Calculations on urea (CH4N2O) in P-421m (at 1 GPa) with rVV10 yield an electron effective mass of 0.74 m0.

With GLLB-SC, we obtain for CdMgSeTe in No. 160 an electron effective mass of 0.16 m0.

Calculations on La₂O₇Pd₂ in No. 227 with HSE06 yield an electron effective mass of 0.83 m0.

With PBEsol+D3(BJ), we obtain for AlCl₆In in No. 5 an electron effective mass of 0.71 m0.

With HSE06, we obtain for Ca2CN2H2 in P-3m1 (on the lattice of Sr2CN2H2) an electron effective mass of 0.90 m0.

Experiment gives SiC (α, wurtzite, P63mc) an electron mass of 0.6 m_e. Calculations on 21R-silicon carbide with PBEsol yield an electron effective mass of 0.50 m0.

With HSE06, we obtain for GaLa₂O₆Sc in No. 12 (lattice parameters set to La₂ScAlO₆ values) an electron effective mass of 0.76 m0.

With HSE06, we obtain for KCN in R3m (at 20 GPa) an electron effective mass of 0.61 m0.

Calculations on Mo₂Se₃Te₅W₂ in No. 156 (biaxial ε∥ = -3%, (0001) plane) with r²SCAN+rVV10 yield an electron effective mass of 0.47 m0.

With PBEsol, we obtain for Al2In4SbPAs4 in Cm (remark: doubtful: the gap is so narrow that the bands may be inverted) an electron effective mass of 0.03 m0.

With r²SCAN+D3(BJ), we obtain for CLiNO in No. 148 (remark: doubtful) an electron effective mass of 3.41 m0.

With LMBJ, we obtain for CdCuGaHgS₄ in No. 82 an electron effective mass of 0.20 m0.